Task: estimate the PBEsol ΔSCF on r2SCAN+rVV10 geometries result for a surface Si atom (bonded to 4 Ni and Si, and to S of the adsorbate; level with the adsorbate-free surface's top heavy atom) beside intact adsorbed thiophene on bare (010) surface of NiSi (space group Pnma, b < a and b < c) (θ = 0.89 nm⁻²) (remark: its lab check passed, but had no case like this; the thin slab distorts; the surface is metastable, as it has a lower form).
Answer: Si 2p3/2 XPS peak position on a Fermi-referenced binding-energy scale calibrated with one measured line 99.78 eV and XPS chemical shift of Si 2p3/2 from the substrate component 0.02 eV

Q: What does ωB97M(2)//PBE0-D3(BJ) give for the gas-phase reaction RhH(PF3)4 → RhH(PF3)3 + PF3 (remark: not checked against measurements)?
A: The Δ$_r$H(298 K) is 139.5 kJ mol⁻¹.

Q: What does DFT-r2SCAN give for an O atom (bonded to 3 In and 1 Ga; 2.54 Å from the defect) at an O vacancy holding one H (charge +1; as H on metal; the missing O was bonded to 3 In and 1 Ga; nearest metals Ga at 2.0 Å, In at 2.3 Å, In at 2.4 Å, In at 2.5 Å and In at 2.9 Å) in amorphous InGaZnO_x (In/Ga/Zn molar ratio 3/1/1) (remark: not checked against measurements; a learned potential made the glass; without the cell's charged background, about 0.2 eV higher per unit of positive charge; with the core hole its sign may differ)?
A: The initial-state O 1s binding energy relative to the average for oxygen in the defect-free film is 0.37 eV and the O 1s binding energy shift without final-state effects, relative to the same atom in the absence of the defect is 0.34 eV.

Task: estimate the r2SCAN+rVV10 result for Te on S's site in 2H-MoS2 (P63/mmc).
Answer: net atomic charge of Te from Bader analysis, defect charge state 0 -0.05 e

Q: What does r2SCAN+rVV10 give for an adsorbed W3 cluster on otherwise adsorbate-free wurtzite ZnO(10$\bar{1}$0) (lowest-energy flat-lying configuration)?
A: The r$_{min}$(W-W) within the cluster is 2.34 Å, the shortest bond length to surface O is 1.94 Å, the cluster charge by Bader (QTAIM) partitioning is 0.99 e, the total Hirshfeld spin moment of the cluster is 1.7 Bohr magnetons and the cluster adhesion energy referenced to the unrelaxed gas-phase cluster in its supported shape (positive means bound) is 6.57 eV.

Task: estimate the ωB97M-V/SMD//B3LYP-D4 result for the aqueous cleavage of the Si-H bond of Si(SiH3)(CH3)(OH)-H (a cluster model of silicon with carbon) by OH⁻ (extra explicit waters: 3, etchant: 1 M, mechanism: associative) (remark: this method missed its lab check; the change with temperature is unreliable).
Answer: Gibbs free energy barrier at 80 °C (largest rise from the reactants or any preceding minimum) 57.7 kJ mol⁻¹ and log10 of the reaction rate per bond in 1/s from the Eyring equation at 80 °C with 1 M etchant 4.3

Task: estimate the ωB97M-V/C-PCM//B3LYP-D4 result for the cleavage of the Si–N bond of the silicon nitride cluster model Si(NH$_2$)F$_2$-NHSiH$_3$ by H$_3$PO$_4$ in aqueous solution (extra explicit waters: 3, etchant: 1 M, mechanism: associative) (remark: this method missed its lab check; the change with temperature is unreliable; probably overstates the barrier, as another protonated group would leave first; ωB97M-V's Si-N barriers are far below those from measured etch rates).
Answer: log10 of the reaction rate per bond in 1/s from the Eyring equation at 80 °C with 1 M etchant 5.8 and log10 of the reaction rate per bond in 1/s from the Eyring equation at 160 °C with 1 M etchant 5.2

Q: What does CCSD(T)//ωB97X-D3(BJ) give for dissociative electron capture by gaseous AlH$_2$(OH) to give AlH(OH)⁻ and atomic hydrogen (remark: not checked against measurements)?
A: The thermodynamic threshold (T = 0 K) is 2.49 eV.

Task: estimate the DFT-r2SCAN result for an ordered alloy with Ge substituting for 1 of 8 Si atoms in Si (Fd$\bar{3}$m) (cell formula Si$_7$Ge, SG P$\bar{4}$3m, charge 0, tensile axis [111], other σ$_{ij}$ = 0).
Answer: interatomic distance for the most elongated Si–Si neighbor pair under 22.5% tensile strain 2.925 Å

Q: What does rev-vdW-DF2 give for the band of the bend of OH bonded to two Al (mixed with the bend of OH bonded to two Al and Hf; the 3rd highest in wavenumber of 4 such; 5 modes per cell) at the reacting site after the step O-H* + O-HfCl3* → (O)2HfCl2* + HCl (earlier: HfCl4 binds at O-H and loses Cl as HCl) on hydroxylated (0001) surface of α-Al$_2$O$_3$ at a bridging OH coverage of 15.3 nm⁻² (in-plane cell area of 1.4 nm²) (remark: such values missed their lab check in r2SCAN+rVV10; the product may have lower forms; less sure, as it couples to atoms that were held)?
A: The intensity-weighted band center in the harmonic approximation is 812 1/cm.

Q: What does ωB97X-D3(BJ) give for the post-reaction complex of the abstraction IrCl₃ + SiH₃ → IrCl₂ + SiH₃Cl in the gas phase (quartet)?
A: The r_Ir–Cl (bond cleaved in the reaction) is 2.67 Å, the Mayer bond order of the Ir–Cl bond broken in the reaction is 0.24, the distance between the Si and Cl atoms that become bonded in the reaction is 2.10 Å and the Si–Cl Mayer BO (bond made in the reaction) is 0.98.

Task: estimate the r2SCAN-D4//ωB97X-D3(BJ) result for gaseous CHF2CF2CH2F (name: 1,1,2,2,3-pentafluoropropane) (remark: not checked against measurements; the ion is at best metastable).
Answer: EA_ad (anion is a loosely bound fragment complex) 0.19 eV